DFT results

Calculations on CoCrAs2(010) (space group Pmn21) (film thickness 10.7 Å) with r²SCAN (remark: doubtful: it includes the strain energy of another functional's geometry) yield a surface energy of 1.55 J m-2. With BEEF-vdW, we obtain for Ba5Sr2(11-20) (space group R-3m) (film thickness 3.4 Å) (remark: doubtful: it includes the strain energy of another functional's geometry) a surface energy of 0.38 J m-2. Calculations on CaPd2GeSi(100) (space group I4mm) (film thickness 8.4 Å) with HSEsol+SOC (remark: doubtful: it includes the strain energy of another functional's geometry) yield a surface energy of 1.24 J m-2. Calculations on InGa3N2As2(11-20) (space group P3m1) (film thickness 5.4 Å) with r²SCAN (remark: doubtful: the cells may differ in a second way, such as a distortion that only some of them made, so their differences needn't come from the stated change) yield a surface energy of 0.23 J m-2.